| compound | space group | system | method | remark | result |
|---|---|---|---|---|---|
| monoclinic hafnium(IV) oxide | P2₁/c | W_Hf–La_Hf complex, charge +2, spin 1/2, about C1 symmetry, nucleus: Hf with 7 O at 2.01 to 2.56 Å, 2.56 Å from the atom with the most spin | DD-PBE0 on HSE06 geometries | the isotropic part lacks core polarization | isotropic ¹⁷⁷Hf hyperfine coupling a -19.5 MHz; axial ¹⁷⁷Hf hyperfine coupling b (A∥ = a + 2b) -0.86 MHz |
| β-Si₃N₄(0001) (NH₂: 6.0 nm⁻², NH: 6.0 nm⁻²) | - | band of the N-H stretch of weakly hydrogen-bonded NH bonded to two Si (2 modes per cell) at the reacting site before the step N-H* + B2H6 → N-B2H5* + H2, supercell cross-section 1.5 nm² | rev-vdW-DF2 | - | mean length of the stretching bonds 1.032 Å |
| cubic scandium sesquioxide | - | V_Sc defect, Sc site with O coordination number 6 and average bond distance 2.12 Å, supercell moment 1 μB for charge -2, 0 μB for charge -3 | HSE06 | one charge is never the lowest (negative U); the carrier changes its orbital on the way; from an extrapolated curve; such barriers missed their lab check, and real ones can be far lower | classical capture barrier from the configuration-coordinate curves (hole capture at charge -3) 0.03 eV |
| (2×1)-reconstructed Si(100) surface with each dimer atom capped by one Cl | - | surface Si atom (bonded to 3 Si, and to C of the adsorbate; 1.9 Å below the adsorbate-free surface's top heavy atom) beside reacted AlMeCl2 (split into AlCl3 (with Cl from the slab, with no bond to the surface) and CH3 (on Si)), adsorbate coverage of 0.85 per nm² | PBEsol ΔSCF on r2SCAN+rVV10 geometries | its lab check passed, but had no case like this; other products may be lower | core-level Si 2p3/2 binding energy (from the vacuum level of the adsorbate-free surface, calibrated to one measured line) 105.26 eV; core-level Si 2p3/2 binding-energy shift (relative to the substrate's own line) 0.25 eV |
| a-InGaO (In:Ga = 1:5) | - | Ga atom (bonded to 4 O at 1.82 to 1.90 Å) (the lower in coupling of 2 such), non-defective cell, melt-quench realization 7 | r2SCAN with semicore states | such values missed their lab check; a learned potential made the glass | quadrupole coupling C_Q of ⁷¹Ga 23.6 MHz |
| InGaZnO₄ in a low-density amorphous state at 5.53 g/cm³ | - | O atom (neighbours Ga at 1.81 Å (which has 4 O), Ga at 1.86 Å (3 O), In at 2.14 Å (6 O); 3.06 Å from the defect) at an O vacancy (charge 0; the missing O was bonded to 1 Ga and 2 Zn; nearest metals Ga at 1.4 Å, Zn at 1.8 Å, Ga at 2.9 Å, Zn at 3.1 Å and Ga at 3.8 Å), 1 eV smearing, energy calibration from the experimental ZnO peak position | r2SCAN with half a core hole | such values missed their lab check; a learned potential made the glass | onset of the O K-edge absorption (where the cross-section reaches 0.25 Mb) 532.29 eV; centroid of the O K-edge absorption (over 528 to 548 eV) 539.37 eV; peak energy of the O K-edge absorption (1st of 4 peaks) 533.5 eV; peak energy of the O K-edge absorption (2nd of 4 peaks) 536.2 eV; peak energy of the O K-edge absorption (3rd of 4 peaks) 539.7 eV; peak energy of the O K-edge absorption (4th of 4 peaks) 544.8 eV |
| gaseous NH2 | - | name: amino radical | binary-encounter-Bethe (BEB) theory on G0W0 levels//ωB97X-D3(BJ) | not checked against measurements | electron-impact ionization rate coefficient (Maxwellian electrons, kT = 2 eV) 2.9e-17 m³/s; electron-impact ionization rate coefficient (Maxwellian electrons, kT = 3 eV) 3.3e-16 m³/s; electron-impact ionization rate coefficient (Maxwellian electrons, kT = 5 eV) 2.6e-15 m³/s; electron-impact ionization rate coefficient (Maxwellian electrons, kT = 10 eV) 1.6e-14 m³/s |
| reaction Rh(EtCp)(chd)* → Rh(cyclo[C(CHCH3)CHCHCHCH])(chd)* + H* on Rh(111) precovered with 5.7 NH per nm² | - | 1.57 nm² cell, chd: 1,3-cyclohexadiene | r2SCAN+rVV10//rev-vdW-DF2 | the same calculation in rev-vdW-DF2 missed its lab check on clean surfaces' barriers; the barrier may be too high, as the path starts above the reactants' lowest state; the slab's lower magnetic state isn't used | activation barrier from the adsorbed reactant 1.03 eV |
| AlOF in amorphous form | - | ligand transfer F* + Zn(C2H5)2 → C2H5* + ZnF(C2H5), which hands C2H5 to a top Al atom (originally bonded to 4 F and 2 O), 1.39 nm^2 surface supercell | ωB97M-V//r2SCAN+rVV10 | r2SCAN+rVV10 missed its lab check on barriers; one site of one small amorphous model; the starting site has a lower form | activation barrier (from the adsorbed state) 0.91 eV; transition-state energy (relative to the separated reactants) 0.13 eV; reverse barrier (from the adsorbed products) 0.24 eV |
| Al(N(CH3)2)2Cl adsorbed on Al/Cu-terminated θ-CuAl2(101) | - | - | rev-vdW-DF2 | - | zero-point energy change on adsorption 0.05 eV; net Bader charge on the adsorbate -0.39 e; work function change on adsorption (one adsorbate per 1.41 nm²) -0.40 eV; highest harmonic wavenumber of the adsorbate 3028 cm-1 |
| gaseous Ni(OH)(dmamp) | - | name: (1-dimethylamino-2-methyl-2-propoxo)(hydroxo)nickel | B2GP-PLYP-D3(BJ)//ωB97X-D3(BJ) | not checked against measurements; spin-contaminated; an electronic state is unsure | vertical electron affinity -0.38 eV; adiabatic electron affinity -0.06 eV; anion vertical detachment energy 0.41 eV |
| amorphous indium gallium zinc oxide with an atomic ratio of In:Ga:Zn = 3:1:2 | - | nearest metal to an H on metal at interstitial H (charge -1) | HSE06 on r2SCAN geometries | such values missed their lab check; a learned potential made the glass; some sites aren't minima in HSE06; some sites include a lasting rearrangement of the glass; most sites probably have a lower form | size of the quadrupole coupling C_Q of ⁶⁷Zn (mean over 13 sites where that is Zn) 15.5 MHz; size of the quadrupole coupling C_Q of ⁶⁷Zn (lowest of 13 sites where that is Zn) 10.6 MHz; size of the quadrupole coupling C_Q of ⁶⁷Zn (highest of 13 sites where that is Zn) 25.3 MHz; scatter (1σ) of the size of the quadrupole coupling C_Q of ⁶⁷Zn (over 13 sites where that is Zn) 4.9 MHz; size of the quadrupole coupling C_Q of ⁶⁷Zn (mean over the 6 sites where it's bonded to 3 O and 1 H) 16.3 MHz; size of the quadrupole coupling C_Q of ⁶⁷Zn (mean over the 7 sites where it's bonded to 4 O and 1 H) 14.8 MHz |